Within r2SCAN, Cs2SnBr4Cl2 in C2/m is found to have a bandgap (r2SCAN, SOC not included) of 2.09 eV.
ZrCo4Rh in F-43m was studied in r2SCAN, where its zz component of the Zr electric-field-gradient tensor in its principal axis system equals 0.00 ×10²¹ V/m², its zz component of the Co electric-field-gradient tensor in its principal axis system equals -4.20 ×10²¹ V/m², its EFG asymmetry parameter η at the Co site equals 0.00, its modulus of the cobalt nuclear quadrupole coupling e²Qq/h equals 42.6 MHz, its highest-frequency Co NQR line equals 9.13 MHz and its zz component of the Rh electric-field-gradient tensor in its principal axis system equals 0.00 ×10²¹ V/m².
Mg3Pd12Zn in P4/mmm was studied in r2SCAN, where its absorption cross section per particle volume (C_abs/V) for a small sphere immersed in water, 400 to 700 nm equals 17 μm²/μm³ and its absorption cross section per particle volume (C_abs/V) for a small sphere immersed in water, 700 to 1350 nm equals 5.2 μm²/μm³.
CaZnPb in P6_3/mmc was studied in r2SCAN, where its mean imaginary part of the interband dielectric function from 800 to 2500 nm equals 25.
Ba2Au3Al4Ge in P-4m2 was studied in r2SCAN, where its average Bader charge of Ba equals 1.25 e, its average Bader charge of Au equals -2.24 e, its average Bader charge of Al equals 1.38 e and its average Bader charge of Ge equals -1.26 e.
Within r2SCAN, Na3MnRh2S6 in C2/m is found to have a magnetization M of 0.00 μB/atom.
Within r2SCAN, YAl3N4 in Cm is found to have an elastic constant C44 of 47.1 GPa, an elastic constant C55 of 43.6 GPa, an elastic constant C66 of 75.6 GPa, an elastic constant C15 of -6.3 GPa, an elastic constant C25 of -1.7 GPa and an elastic constant C35 of -0.6 GPa.
Zr2NbGe2 in P4/mbm was studied in r2SCAN, where its Zr 4d PDOS per atom integrated over occupied states equals 3.1, its mean energy of the filled zirconium 4d states measured from the Fermi level equals -2.05 eV, its Nb 4d PDOS per atom integrated over occupied states equals 4.3, its mean energy of the filled niobium 4d states measured from the Fermi level equals -1.54 eV, its Ge 4s PDOS per atom integrated over occupied states equals 1.3 and its mean energy of the filled germanium 4s states measured from the Fermi level equals -9.20 eV.